Computed values

potassium actinium tin oxide (KAcSnO₄) (I4mm)
functional: r2SCAN
energy above hull: 1 meV/atom
cohesive energy: 5.22 eV/atom
density: 6.92 g/cm³
formation energy with spin-orbit coupling: -2.500 eV/atom

Gd1 S4 Si1 Tl1 (P2₁)
functional: r2SCAN+rVV10
nearest neighbours (Si–S): 2.10 Å
nearest neighbours (Gd–S): 2.79 Å
nearest neighbours (Tl–S): 3.19 Å